Calculated properties

| Formula | System | Method | Remark | Result |
|---|---|---|---|---|
| amorphous mixed oxide of indium, gallium and zinc in the atomic proportions 3:1:1 | O atom (bonded to 4 In; 3.52 Å from the defect) at interstitial H (charge -1; as H on metal; nearest metals Zn at 1.9 Å, In at 1.9 Å, In at 2.1 Å, In at 3.1 Å and In at 3.2 Å) | LAK on r2SCAN geometries | such values missed their lab check; a learned potential made the glass; usually not the lowest form at this charge; includes a lasting rearrangement of the glass | ¹⁷O quadrupole coupling C_Q (eQV_zz/h) 2.32 MHz |
| amorphous mixed oxide of indium, gallium and zinc in the atomic proportions 1:3:2 | O atom (bonded to 2 Ga and 2 Zn; to 2 Ga and 1 Zn without the defect; 3.80 Å from the defect) at an O vacancy (charge +2; the missing O was bonded to 2 In, 1 Ga and 1 Zn; nearest metals Zn at 2.2 Å, In at 2.3 Å, In at 2.3 Å, Ga at 2.9 Å and Ga at 3.2 Å) | HSE06 on r2SCAN geometries | such values missed their lab check; a learned potential made the glass | ¹⁷O quadrupole coupling C_Q (eQV_zz/h) 1.71 MHz |
| amorphous GaZnO_x (Ga/Zn = 1/2) | O atom (bonded to 2 Ga and 1 Zn at 1.84 to 1.93 Å), sample 6, generated by quenching, no defect introduced | r2SCAN with semicore states | such values missed their lab check; a learned potential made the glass | ¹⁷O quadrupole coupling C_Q (eQV_zz/h) 5.78 MHz |
| glassy Ga$_{2}$O$_{3}$ | O atom (bonded to 3 Ga; 3.63 Å from the defect) at interstitial H (charge -1; as a hydroxyl; nearest metals Ga at 2.5 Å, Ga at 2.5 Å, Ga at 2.8 Å, Ga at 2.9 Å and Ga at 3.1 Å) | DFT (r2SCAN) | such values missed their lab check; a learned potential made the glass; metals trap two of the electrons | ¹⁷O quadrupole coupling C_Q (eQV_zz/h) 5.60 MHz; asymmetry parameter η of the electric field gradient tensor 0.09 |
| amorphous In-Ga oxide (In:Ga = 1:5) | O atom (bonded to 3 Ga; 3.22 Å from the defect) at an O vacancy (charge +2; the missing O was bonded to 1 In and 2 Ga; nearest metals Ga at 2.4 Å, Ga at 2.6 Å, In at 2.6 Å, In at 3.0 Å and Ga at 3.1 Å) | HSE06 on r2SCAN geometries | such values missed their lab check; a learned potential made the glass; includes a lasting rearrangement of the glass | ¹⁷O quadrupole coupling C_Q (eQV_zz/h) 5.70 MHz |
| amorphous In-Ga-Zn oxide (In:Ga:Zn = 1:2:1) | O atom (bonded to 1 In, 1 Ga and 1 Zn at 1.84 to 2.04 Å), defect-free, quenched sample 8 | r2SCAN with semicore states | such values missed their lab check; a learned potential made the glass | ¹⁷O quadrupole coupling C_Q (eQV_zz/h) 5.59 MHz |
| amorphous mixed oxide of indium, gallium and zinc in the atomic proportions 1:4:1 | O atom (bonded to 2 Ga and 1 Zn; 3.94 Å from the defect) at an O vacancy (charge +2; the missing O was bonded to 1 In and 2 Ga; nearest metals Ga at 2.1 Å, In at 2.1 Å, Ga at 2.6 Å, Ga at 3.0 Å and In at 3.5 Å) | LAK on r2SCAN geometries | such values missed their lab check; a learned potential made the glass | ¹⁷O quadrupole coupling C_Q (eQV_zz/h) 6.03 MHz |
| a-InGaZnO$_{4}$ at a low density of 5.24 g/cm³ | O atom (bonded to 1 In and 2 Ga; 2.74 Å from the defect) at an O vacancy with one H 2.4 Å away (charge -1; as H on metal; the missing O was bonded to 1 Ga and 2 Zn; the metals nearest to the vacant site are Zn at 1.5 Å, Ga at 1.6 Å, Zn at 1.6 Å, Zn at 3.5 Å and Ga at 3.6 Å) | LAK on r2SCAN geometries | such values missed their lab check; a learned potential made the glass; metals trap two of the electrons, and in HSE06 such forms are almost never as stable as charge +1 | ¹⁷O quadrupole coupling C_Q (eQV_zz/h) 5.26 MHz |
| amorphous GaZnO_x (Ga/Zn = 2/1) | O atom (bonded to 2 Ga and 1 Zn; 3.97 Å from the defect) at an O vacancy (charge +2; the missing O was bonded to 2 Ga and 2 Zn; nearest metals Ga at 2.1 Å, Ga at 2.3 Å, Zn at 2.4 Å, Zn at 2.7 Å and Ga at 3.6 Å) | HSE06 on r2SCAN geometries | such values missed their lab check; a learned potential made the glass | ¹⁷O quadrupole coupling C_Q (eQV_zz/h) 4.73 MHz |
| amorphous mixed oxide of indium, gallium and zinc in the atomic proportions 2:1:2 | O atom (bonded to 2 In and 1 Zn; 2.89 Å from the defect) at an O vacancy (charge 0; the missing O was bonded to 1 In, 1 Ga and 1 Zn; nearest metals Ga at 1.6 Å, In at 1.6 Å, Zn at 2.0 Å, In at 3.3 Å and Zn at 3.4 Å) | HSE06 on r2SCAN geometries | such values missed their lab check; a learned potential made the glass | ¹⁷O quadrupole coupling C_Q (eQV_zz/h) 5.83 MHz |
| amorphous In-Zn oxide (In:Zn = 1:2) | O atom (bonded to 3 In and 1 Zn; 2.76 Å from the defect) at interstitial H (charge -1; as H on metal; nearest metals Zn at 1.6 Å, Zn at 1.8 Å, Zn at 2.5 Å, In at 2.9 Å and Zn at 3.3 Å) | LAK on r2SCAN geometries | such values missed their lab check; a learned potential made the glass; usually not the lowest form at this charge | ¹⁷O quadrupole coupling C_Q (eQV_zz/h) -2.08 MHz |
| amorphous In-Ga-Zn oxide (In:Ga:Zn = 5:1:3) | O atom (bonded to 1 Ga and 2 Zn; 3.95 Å from the defect) at two interstitial H from a split H2 (charge 0; as one H on metal and a hydroxyl; the metals nearest to either H are Zn at 1.7 Å, Zn at 2.0 Å, In at 2.5 Å, In at 2.6 Å and In at 2.6 Å) | DFT (r2SCAN) | such values missed their lab check; a learned potential made the glass | ¹⁷O quadrupole coupling C_Q (eQV_zz/h) 3.10 MHz; asymmetry parameter η of the electric field gradient tensor 0.70 |